DFT results

Q: What does r2SCAN+rVV10 give for F6K2Ru in P-3m1?
A: The net magnetization is 0.00 μ_B/atom.

Task: estimate the r²SCAN result for FOU in P4/nmm.
Answer: net magnetization 0.00 μ_B/atom

Task: estimate the r²SCAN result for BrMn2N in I-42d.
Answer: net magnetization 0.00 μ_B/atom

Task: estimate the HSE result for pyrochlore gadolinium titanate.
Answer: net magnetization 0.00 μ_B/atom

Task: estimate the HSE result for olivine-type LiO4ScSi.
Answer: net magnetization 0.00 μ_B/atom

Q: What does r2SCAN+rVV10 give for AuKS in Cmcm?
A: The net magnetization is 0.00 μ_B/atom.

Q: What does r²SCAN give for O3RbSeTl in P-3m1?
A: The net magnetization is 0.00 μ_B/atom.

Task: estimate the r2SCAN+rVV10 result for IInTe in Pmn21.
Answer: net magnetization 0.00 μ_B/atom

Task: estimate the HSE result for Ca3FeO4 in R-3m.
Answer: net magnetization 0.50 μ_B/atom

Q: What does r²SCAN give for Ir2NiW in Cmcm?
A: The net magnetization is 0.19 μ_B/atom.

Q: What does GGA-PBE give for AlKS2 in I-42d?
A: The net magnetization is 0.00 μ_B/atom.

Q: What does HSEsol give for LiTlSe2 in P-3m1?
A: The net magnetization is 0.00 μ_B/atom.

Task: estimate the HSE06+D3 result for AsIn2Sb in Pmc21.
Answer: net magnetization 0.00 μ_B/atom

Task: estimate the r2SCAN+rVV10 result for AuRbSe2 in P2/m.
Answer: net magnetization 0.00 μ_B/atom

Task: estimate the r2SCAN+rVV10 result for I2N2TiZr in Pmm2.
Answer: net magnetization 0.00 μ_B/atom

Task: estimate the BEEF-vdW result for cubic Laves phase lanthanum dialuminide.
Answer: net magnetization 0.00 μ_B/atom

Task: estimate the r²SCAN result for LiZnSbO4 in C2/m.
Answer: net magnetization 0.00 μ_B/atom

Q: What does GGA-PBE give for TlF in P63/mmc?
A: The net magnetization is 0.00 μ_B/atom.

Q: What does GGA-PBE give for AcBr6Cs3 in P21/c?
A: The net magnetization is 0.00 μ_B/atom.

Q: What does r²SCAN give for Fe4Hf2MnPt in Fd-3m?
A: The net magnetization is 1.53 μ_B/atom.

Task: estimate the r²SCAN result for tetrasodium silicate in P-421c.
Answer: net magnetization 0.00 μ_B/atom

Task: estimate the HSEsol result for vacancy-ordered double perovskite cesium hexaiodotitanate.
Answer: net magnetization 0.00 μ_B/atom

Task: estimate the r2SCAN+U result for RbCr2F6 in F222.
Answer: net magnetization 0.00 μ_B/atom

Q: What does GGA-PBEsol give for B2F2O3Pb in Iba2?
A: The net magnetization is 0.00 μ_B/atom.

Task: estimate the r²SCAN result for InRhU in P-62m.
Answer: net magnetization 0.00 μ_B/atom

Task: estimate the r²SCAN result for La6Mn4O7P4 in P-4m2.
Answer: net magnetization 0.00 μ_B/atom

Task: estimate the r2SCAN+rVV10 result for Ba2CuPdO4 in C2/m.
Answer: net magnetization 0.00 μ_B/atom

Task: estimate the r²SCAN result for O6Os2Ra in R3.
Answer: net magnetization 0.00 μ_B/atom

Task: estimate the GGA-PBE result for Nb4Ru3 in R-3.
Answer: net magnetization 0.00 μ_B/atom

Q: What does r2SCAN+U give for B2MgNi2O6 in P2/m?
A: The net magnetization is 0.00 μ_B/atom.

Task: estimate the GGA-PBE result for AlB3O6 in I212121.
Answer: net magnetization 0.00 μ_B/atom

Task: estimate the r²SCAN result for Al2Cu3FeTi2 in Pn-3m.
Answer: net magnetization 0.00 μ_B/atom